Ag2AuIn (space group No. 225) | DFT (PBE) | lowest zone-centre optic mode frequency (negative when imaginary): 82.62 cm-1
Al4N5Y (space group No. 87) | PET-OMAD-S+D3(BJ) (machine-learned potential) | lowest zone-centre optic mode frequency (negative when imaginary): -144.0 cm-1